amorphous-phase Na2Si2O5, one H2O molecule, static structure, most stable location in one simulation box, center-to-nearest-atom distance in undisturbed glass: 0.79 Å, shortest contact: H···O 1.51 Å by r²SCAN+rVV10 (remark: a learned potential made the glass; bonds of the glass change; for the intact gas, which may also react with the glass) => 7th highest harmonic vibrational wavenumber of the guest in the rigid glass 310 cm^-1, 8th highest harmonic vibrational wavenumber of the guest in the rigid glass 210 cm^-1, 9th highest harmonic vibrational wavenumber of the guest in the rigid glass 180 cm^-1
amorphous-phase GeS2, one Xe atom, guest at the saddle point, in the migration bottleneck of one glass model, centred 2.1 Å from the nearest atom before gas insertion, tightest contact Xe to S 3.35 Å by r²SCAN+rVV10 (remark: a learned potential made the glass; bonds of the glass change; the top is approximate, as no saddle converged) => ω_harm of the guest (highest mode, fixed host) 100 cm^-1, 2nd highest harmonic frequency from the guest-only partial Hessian 60 cm^-1